Simulation summary

1. clean GaN(10-10), reaction C3H8(g) → CH(CH3)2* + H* (dissociative adsorption; CH(CH3)2 goes to the Ga atom and H to the N atom) at two bonded surface atoms (bare Ga and bare N), 1.32 nm² cell: transition-state theory on HSE06-D3(BJ)//r2SCAN+rVV10 (remark: r2SCAN+rVV10 missed its lab check on barriers) lg(r/s⁻¹) per free surface site, gas → TS, 1 Torr, 700 °C -1.0, lg(r/s⁻¹) per free surface site, gas → TS, 1 Torr, 900 °C -0.4, lg(r/s⁻¹) per free surface site, gas → TS, 1 Torr, 1100 °C 0.1, log k (base 10, s⁻¹) referenced to the adsorbed state, T = 700 °C 7.2, log k (base 10, s⁻¹) referenced to the adsorbed state, T = 900 °C 8.2, log k (base 10, s⁻¹) referenced to the adsorbed state, T = 1100 °C 8.9
2. ordered Hf0.5Zr0.5O2 in Pc, No. 7, hafnium-site antimony, polar orthorhombic phase, Hf and Zr in alternate (001) planes, charge -2, spin 1/2, about C1 symmetry, nucleus: Zr with 7 O at 2.08 to 2.29 Å, 3.33 Å from the atom with the most spin: r2SCAN on HSE06 geometries (remark: hardly checked against measurements for such a metal; this charge is never the stable one; a lower, rearranged state exists; much of the isotropic part may be the PAW potential's error; the isotropic part is numerically unsure by about 3 MHz; the orbital term is left out, and may be large; the isotropic part lacks core polarization; in a test radical the isotropic part was over 25% off the all-electron value) isotropic ⁹¹Zr HFCC 37.6 MHz
3. N on O's site with added F near the interface of amorphous Al2O3 on amorphous InGaZnO4, 2.5 Å into the amorphous InGaZnO4 from interface 1: TASK (remark: one site in one model; the glass itself may hold the carrier; includes a wider rearrangement of the stack; the same calculation in HSE06 missed its lab check) Et − Ev (+2/+1), a-InGaZnO4 0.45 eV
4. aqueous GeF3-OGe(OH)3 + HCl reaction (Ge–O cleavage, GeO2 cluster model), 3 extra explicit H2O, [preassociated etchant] = 1 M, associative mechanism: PBE0-D3(BJ)/SMD//B3LYP-D4 (remark: this method missed its lab check; the change with temperature is unreliable) per-bond log10 TST rate (rate in s⁻¹) for 1 M preassociated etchant at T = 80 °C 9.4
5. C2H5 adsorbed on Al-terminated γ-TiAl(110), surface cell area 1.37 nm²: optB88-vdW//rev-vdW-DF2 (remark: not checked against measurements; the surface itself rearranges; at best metastable in rev-vdW-DF2; may be far too high, as forms that rebuild the surface were set aside) mean formation energy per adsorbate at 9.5 per nm², against CH4(g) and H2(g) 1.77 eV
6. loss of one H atom from adsorbed Ru(CH2CHCH2) to the Ru(0001) surface, leaving Ru(CH2CCH2)* and H*: rev-vdW-DF2 (remark: this method puts whole depositions too far uphill) ΔEr (each adsorbed species calculated separately) -0.13 eV
7. F_O defect in amorphous InGaZnO4 with a low mass density of 5.24 g cm⁻³, at an O site with original bond lengths of 1.81 and 1.85 Å (Ga–O) and 2.01 Å (Zn–O), EF at the CBM, relative to ½F2 and ½O2: HISS (remark: a learned potential made the glass; not checked against measurements; one site in one model; may include the glass's own relaxation; the ion has left its site, so it's more like an interstitial near a neutral vacancy) formation energy of the defect in the -1 charge state 0.61 eV
8. amorphous In2O3, O atom (neighbours In at 2.08 Å (which has 4 O), In at 2.19 Å (4 O), In at 2.24 Å (5 O), In at 2.29 Å (7 O); 2.55 Å from the defect) at an O vacancy (charge 0; the missing O was bonded to 3 In; nearest metals In at 1.8 Å, In at 1.8 Å, In at 2.5 Å, In at 3.4 Å and In at 3.7 Å), 1 eV broadening, energy scale calibrated to ZnO's measured peak: r2SCAN with half a core hole (remark: such values missed their lab check; a learned potential made the glass) X-ray absorption onset E_onset at the O K edge (0.25 Mb criterion) 530.76 eV, O K-edge XAS intensity-weighted average energy (IWAE, 528–548 eV) 538.25 eV, energy of the 1st of 4 peaks in the oxygen K-edge X-ray absorption spectrum 533.6 eV, O K-edge absorption peak energy (2nd of 4 peaks) 535.7 eV, O K-edge XAS peak energy E_peak (3rd of 4) 540.9 eV, 4th peak energy in O K-XANES (of 4 peaks) 543.8 eV